Calculated properties

Compound & Space group & System & Theory & Remark & Result \\
\hline
tetrataenite (NiFe) & - & (101) surface plane, t$_{film}$ = 16.5 Å & GGA-PBEsol & - & density of states within about 0.2 eV of the Fermi energy 0.779 states/eV per atom; spin polarization P close to the Fermi level -57.46 %; maximum local spin moment 2.896 μ_B \\
ordered Ge$_{0.4}$Si$_{0.6}$ & Cm & point defect V$_{\mathrm{Si}}^{×}$ (next to 1 Ge and 3 Si), supercell size: 30 atoms, chemical potential limit: Si-rich & GGA-PBE & doubtful: it includes the strain energy of another functional's geometry & E$_{form}$ 2.21 eV \\
In$_2$AlP$_2$As & Cm & - & PBE0@PBE & - & computed band gap 2.31 eV \\
SnSi$_4$C$_3$Ge$_2$ & Cm & point defect Al$_{\mathrm{Si}}$ (site 4 of 4), site fraction 1/12 & PBE+D3(BJ) & doubtful: it includes the strain energy of another functional's geometry & energy of substitution 0.11 eV \\
ordered Sc$_{0.5}$Al$_{0.5}$N & P4/mmm & (110) surface plane, t$_{film}$ = 19.3 Å & r2SCAN+D3(BJ)-ATM & - & E$_{surf}$ 1.32 J/m^2 \\
In2GaAs3 & P3m1 & neutral Ga vacancy, 24-atom cell, from the pure elements & RPBE & doubtful: it includes the strain energy of another functional's geometry & E$_{form}$ 2.84 eV \\
W2MoS3Se3 & Cm & sheet, 2 layers & PBE+D3(BJ) & - & cleavage energy E$_{cl}$ 0.56 J/m^2 \\
zinc-blende Si$_{0.5}$Ge$_{0.5}$ & - & (110) surface plane, 3.9 Å film with H-terminated surfaces & HSE06@PBE & - & CBM depth below vacuum 2.51 eV \\
AlIn$_3$Ga$_4$O$_{12}$ & P$\bar{3}$m1 & - & MACE-MPA-0 (machine-learned potential) & doubtful: the cell and its end members may not have kept one structure & mixing enthalpy with respect to P63/mmc InGaO$_3$ and P63/mmc AlGaO$_3$ 24.52 meV atom⁻¹ \\
ReSTe & F$\bar{4}$3m & (001) surface plane, t$_{film}$ = 5.0 Å & GGA-PBE & - & work function Φ 4.50 eV \\
TaNbCN & P3m1 & - & GGA-PBEsol & - & lattice parameter along the a axis 2.979 angstrom; c 5.701 angstrom \\
C16 Zr$_2$Rh & - & (101) surface plane, t$_{film}$ = 10.5 Å & MACE-MPA-0 (machine-learned potential) & - & E$_{surf}$ 1.65 J/m^2 \\
SnSi$_2$ & Imm2 & (010) surface plane, 6.1 Å film with H-terminated surfaces & r²SCAN & - & CBM depth below vacuum 3.66 eV \\
Cr2AsPS8 & - & sheet & GGA-PBE & - & CBM depth below vacuum 5.40 eV \\
ordered Zr$_{0.5}$Hf$_{0.5}$O$_2$ & P2$_1$/m & point defect In$_{\mathrm{Zr}}$, site fraction 1/4 & HSE06@PBE & - & computed maximum bandgap in the neighbourhood of the Fermi energy 4.710 eV; computed HOMO-LUMO energy gap ΔE$_{HL}$ 1.128 eV; net magnetic moment of the simulation cell (spin only) 1 μ_B; maximum local spin moment 0.283 μ_B \\
RuIr2NiAl4 & R-3m & - & GGA-PBEsol & - & cell volume per atom 13.0 Å^3/atom \\